Simulation summary

* Pd3NiO4 (No. 53): r²SCAN+U D_calc 7.59 g cm⁻³, E_hull (compound itself excluded from the hull) 39 meV per atom
* TcMo4SiB2 (No. 38): r²SCAN K_0 290 GPa
* LiIn2S4 (Fd-3m): r²SCAN+rVV10, from the Fermi surface average Drude plasma frequency 1.57 eV
* Ti3CdC2 (R3m): r²SCAN net spin moment 0.00 μB per atom